Simulation summary

14.9 F/nm² adsorbed on the initially bare 4H-SiC (11-20) surface, surface unit cell of 1.07 nm² by HSE06//r²SCAN+rVV10 (remark: a rebuilt layer, which a real surface needn't reach; r2SCAN+rVV10 missed its lab check on level shifts) => ΔE_vac vs. the unmodified surface (referenced to the potential deep in the slab) 2.18 eV
initially bare tetragonal SrTiO3(001), SrO-ended, after replacing 0.8 O per nm² by 2 F each, 1.21 nm² cell by RPBE//r²SCAN+rVV10 => ΔE_vac vs. the unmodified surface (referenced to the potential deep in the slab) 0.61 eV
silicon (100) surface, initially bare with p(2×2) buckled dimers, with 10.2 × 10¹⁴ N atoms/cm² adsorbed, surface unit cell of 1.18 nm² by HSE06//r²SCAN+rVV10 (remark: a rebuilt layer, which a real surface needn't reach; r2SCAN+rVV10 missed its lab check on level shifts) => ΔE_vac vs. the unmodified surface (referenced to the potential deep in the slab) 0.14 eV
fluorinated α-Al2O3(0001), with 15.3 bridging F per nm², after adsorbing 4.4 HF per nm², 1.37 nm² cell by RPBE//r²SCAN+rVV10 (remark: a rebuilt layer, which a real surface needn't reach) => ΔE_vac vs. the unmodified surface (referenced to the potential deep in the slab) 0.21 eV